First-principles data

1. NbAlBa₂O₆ in Fm-3m: DFT (r2SCAN) mass per unit volume 6.42 g/cm3, E_hull (compound itself excluded from the hull) 10 meV/atom, E_coh per atom 6.34 eV per atom
2. ZrLa₂CaO₆ in Ibca, (111) slab: DFT (r2SCAN) surface energy per unit area 0.76 J/m2
3. Bi₂Sr₅Sb₂ in Cmce, (010) slab: r2SCAN+rVV10 surface energy per unit area 0.65 J/m2
4. ReFeO₅ in P4/n, (001) slab: r2SCAN+U surface energy per unit area 0.16 J/m2